First-principles data

formula; space group; system; method; remark; result
wurtzite ZnO with Na on 8.33% of the cation sites and Sc on 8.33% of the cation sites; -; stress-free, one quasi-random Zn40Na4Sc4O48 cell; HSE06 on r²SCAN+rVV10 geometries; this method missed its lab check; computed band gap (counting any defect levels) 2.65 eV
amorphous phase of In-Ga-Zn-O with 2:1:3 cation stoichiometry; -; "In atom (bonded to 5 O; 3.99 Å from the defect) at interstitial H (charge +1; as a hydroxyl; nearest metals Zn at 2.3 Å, Zn at 2.5 Å, Zn at 2.5 Å, Zn at 2.6 Å and Ga at 2.8 Å)"; r²SCAN; "not checked against measurements; a learned potential made the glass; without the cell's charged background, about 0.2 eV higher per unit of positive charge; with the core hole its sign may differ"; "initial-state In 1s binding-energy shift (relative to its element's mean in the defect-free film) 0.14 eV; initial-state In 1s binding-energy shift (relative to the same atom without the defect) 0.06 eV"
monoclinic HfO2; P21/c; Al on Hf's site next to interstitial Li, charge 0, atom: Al with 5 O at 1.82 to 2.01 Å and 1 Li at 2.37 Å, part of the defect; HSE06 ΔSCF on r²SCAN geometries; such values missed their lab check, which had only other elements; core-level Al 2p binding-energy shift (relative to Al on Hf's site at charge -1) 0.08 eV
m-zirconia; -; substitutional manganese impurity at the zirconium site (Mn_Zr), net spin 4 μB at charge +1 and 3 μB at charge 0; r²SCAN; "the spin is unsure; from an extrapolated curve; such values missed their lab check"; "relaxation energy (charge +1, from the geometry of charge 0) 0.65 eV; Huang Rhys factor (charge +1, from the geometry of charge 0) 18"
amorphous-phase In2O3; -; "O atom (bonded to 3 In; to 4 In without the defect; 3.16 Å from the defect) at interstitial H (charge +1; as a hydroxyl; nearest metals In at 2.6 Å, In at 2.7 Å, In at 2.7 Å, In at 2.9 Å and In at 2.9 Å)"; LAK on r²SCAN geometries; "such values missed their lab check; a learned potential made the glass"; quadrupole coupling C_Q of ¹⁷O 4.90 MHz
clean Pd(111); -; "O atom (in OH; bonded to H, and to 2 Pd of the surface; donating an H bond to O) of reacted H2O2 (split into 2 × OH (on Pd)), coverage 0.95 per nm²"; r²SCAN ΔSCF on r²SCAN+rVV10 geometries; other products may be lower; core-level O 1s binding energy (from the Fermi level, calibrated to one measured line) 529.53 eV
amorphous InGaZnO4 of low density (4.75 g/cm³); -; "O atom (neighbours Zn at 1.85 Å (which has 3 O), In at 2.06 Å (5 O), In at 2.15 Å (5 O); 3.59 Å from the defect) at an O vacancy holding one H (charge 0; as H on metal; the missing O was bonded to 2 In and 1 Zn; nearest metals In at 1.6 Å, Zn at 2.4 Å, In at 2.4 Å, Ga at 3.0 Å and In at 3.7 Å)"; r²SCAN; "a learned potential made the glass; it may ionize in a larger cell; this form is never the stable one in HSE06"; "net s spin on the atom (in its PAW sphere) 0.007 electrons; net p spin on the atom (in its PAW sphere) 0.060 electrons"
TiAlN2; I41/amd; Pd on Al's site, an ordered alloy; RPBE on r²SCAN geometries; not checked against measurements; solution energy (against bulk Pd and bulk Al) 4.38 eV
Si(111), with one CH3 on each top Si atom; -; "C atom (in C2H4; bonded to 2 H and C, and to Si of the surface) of reacted C2H4 (turned into C3H7 (with CH3 from the slab, on Si)), coverage 0.87 per nm²"; HSE06 ΔSCF on r²SCAN+rVV10 geometries; "not checked against measurements; other products may be lower"; core-level C 1s binding-energy shift (relative to C bonded to 2 H and C in gaseous C2H4) -2.81 eV
zinc-blende GaAs; F-43m; Si on Ga's site next to Zn on Ga's site, in its lowest form at each charge; DD-r²SCAN; -; "lowest principal value of the elastic dipole (positive if it expands the crystal) (charge 0) -2.1 eV; middle principal value of the elastic dipole (positive if it expands the crystal) (charge 0) -1.9 eV; highest principal value of the elastic dipole (positive if it expands the crystal) (charge 0) -1.9 eV"
Al2O3 on (0001) Al0.25Ga0.75N; -; "Al atom (bonded to 3 O at 1.79 to 2.00 Å and 1 N at 1.89 Å; 2.2 Å from the defect's centre; 1.1 Å into the amorphous Al2O3 from the interface at the N face (000-1) of Al0.25Ga0.75N) at an O vacancy (charge +2; 1.7 Å into the amorphous Al2O3 from the interface at the N face (000-1) of Al0.25Ga0.75N) in a stack"; PBEsol ΔSCF on HSE06 geometries; "atoms' shifts narrowly missed their lab check; one small model of the interface; the glass has partly ordered; includes a wider rearrangement of the stack; the frozen core made Al's shifts 12% off in test molecules"; "core-level Al 2p binding-energy shift (relative to the same atom without the defect) 1.48 eV; initial-state part of the Al 2p shift (relative to the same atom without the defect) 1.60 eV; final-state (screening) part of the Al 2p shift (relative to the same atom without the defect) -0.12 eV"
hexagonal lanthanum oxide; -; nitrogen–silicon defect pair (N_O–Si_La), charge +3, at a 4-fold site of O, C1 symmetry, atom: the defect's N, with 1 O, 1 Si and 2 La as neighbours; r²SCAN; -; "single-atom (Einstein) wavenumber (stiffest axis, with all other atoms held) 826 cm-1; single-atom (Einstein) wavenumber (middle axis, with all other atoms held) 595 cm-1; single-atom (Einstein) wavenumber (softest axis, with all other atoms held) 260 cm-1"
amorphous In-Ga-Zn oxide (In:Ga:Zn = 1:2:1); -; O atom (bonded to 2 In, 1 Ga and 1 Zn at 1.94 to 2.38 Å), defect-free, quenched sample 7; r²SCAN; "such values missed their lab check; a learned potential made the glass"; "quadrupole coupling C_Q of ¹⁷O -1.81 MHz; field-gradient asymmetry η 0.84"
net deposition reaction MoCl4 (g) + 4 SiH2I2 (g) -> MoSi2 (s) + 2 SiCl2 (g) + 8 HI (g); -; -; optB88-vdW//rev-vdW-DF2; this method missed its lab check, putting depositions too far uphill; "electronic reaction energy 4.38 eV; reaction free energy with each gas at 1 bar (200 °C) 1.07 eV; reaction free energy with each gas at 1 bar (300 °C) 0.47 eV; reaction free energy with each gas at 1 bar (400 °C) -0.13 eV"
the aqueous cleavage of the Si-C bond of Si(OH)3-CH2SiH3 (a cluster model of SiC or SiCO) by HF; -; 3 further explicit waters, etchant at 1 mol/L, an alternative to the lowest path found, associative path; DLPNO-CCSD(T)/CBS//B3LYP-D4 plus ωB97M-V/SMD solvation; this method missed its lab check; Gibbs energy barrier at 25 °C (largest rise from the reactants or any minimum reached first) 170.2 kJ/mol
4H-silicon carbide; P63mc, No. 186; substitutional fluorine impurity at the carbon site paired with a substitutional vanadium impurity at the silicon site, 4H polytype, charge 0, spin 1, on the hexagonal site of Si and the quasi-cubic site of C, about Cs symmetry, nucleus: Si with 4 C at 1.86 to 1.89 Å, 3.05 Å from the atom with the most spin, mean of 2 alike; PBEsol on HSE06 geometries; -; net spin on the atom (in its Voronoi cell) 0.008 electrons
Rh(acac)(CO)2* → Rh(acac)(CO)* + CO* on Rh(211) with 5.6 Al per nm² preadsorbed; -; 1.78 nm² cell, acac: acetylacetonate; harmonic transition-state theory on RPBE//rev-vdW-DF2; may be too fast, as any rise to the separated fragments isn't counted; log10 of the reaction probability per collision from the gas (300 °C) 0.0
monolayer of MoS2, then modified (added Cl: 2.9 per nm²); -; recoil ejection of Cl from the surface, kick along the outward normal to the Cl atom, which has 2 Cl-Mo bonds to the surface and lies 4.29 Å below the highest atom, 1.40 nm² cell at 0 K; r²SCAN; -; "mean length of its Cl-Mo bonds to the surface (before the kick) 2.46 Å; Bader charge of the kicked Cl (before the kick) -0.47 e; mean Bader charge of the Mo bonded to it (before the kick) 1.21 e"
SrF2 (strontium fluoride); Fm-3m, No. 225; fluorite-type structure, in shear on (111) along [11-2], other stresses relaxed; r²SCAN; -; true shear stress (at 21% shear strain) 7.90 GPa
PdSi (palladium monosilicide); Pnma, No. 62; (101) slab, MnP-type structure, axes b < a < c, 16.5 Å slab, relaxed in the 1×1 cell, cut between atomic planes 0.85 Å apart, with Si outermost on both sides, for the Pd atom 0.53 Å below the outermost atom; r²SCAN; -; "outward displacement from the bulk site -0.05 Å; lateral displacement from the bulk site 0.05 Å; Bader charge -0.68 e; shortest Pd-Si distance 2.36 Å"
HfZrO4 (HZO); P-1, No. 2; substitutional phosphorus impurity at the oxygen site (P_O), an ordered alloy, on the 2i site with 1 Hf + 2 Zr + 1 O neighbours at a mean 2.20 Å; HSE06; -; "distance from the P atom to its nearest neighbour, O (charge +7) 1.52 Å; displacement of the P atom from the lattice site (charge +7) 2.15 Å"
H2 on CO-precovered Ru(0001) (5.9 CO/nm²); -; 1.02 nm² cell; RPBE//rev-vdW-DF2; "the same calculation in rev-vdW-DF2 missed its lab check on clean surfaces; it may split as it lands"; change in adsorption energy from the clean surface (positive if weaker) 0.20 eV
O vacancy in the near-interface region of SiO2 on polar-face GaN; -; 1.1 Å into the amorphous SiO2 from interface 2, the N face, (000-1), of GaN against SiO2, total charge 0, reaction: Si-Si + H2 → Si-H + H-Si; RPBE; "one path at one site in one model; not checked against measurements"; "forward barrier 2.55 eV; reverse barrier 1.60 eV; reaction energy (final less initial state) 0.95 eV"
substitutional W on the Ga site plus added H near the a-SiO2/a-InGaZnO4 heterointerface (interface model 2); -; 1.8 Å into the amorphous InGaZnO4 from interface 1; HISS; "one site in one model; one charge is only metastable; the glass itself may hold the carrier; the passivant doesn't stay bonded at the defect; includes a wider rearrangement of the stack; an unsure charge correction; not checked against measurements"; transition level above valence band of amorphous InGaZnO4 (+4/+3) 3.87 eV